Simulation summary

orthorhombic CdZn3S2Se2 in Amm2, in the unit cell of MgZn3S2Se2 | HSE06 | calculated lowest direct band-gap energy E_dir 2.336 eV
rhombohedral BaTiO3 in R3m, +1.6% biaxial strain in the (11-20) plane | r2SCAN | calculated lowest direct band-gap energy E_dir 3.441 eV; vs measured: unstrained BaTiO3 (tetragonal, P4mm): smallest direct gap = 3.05 eV (single crystal, 298 K, from k^2 extrapolation, optical absorption edge)
monoclinic ordered Sc0.5Al0.5N in C2/m | HISS | calculated lowest direct band-gap energy E_dir 4.346 eV
cubic Ca2TiPbO6 in Fm-3m | HISS | calculated lowest direct band-gap energy E_dir 4.609 eV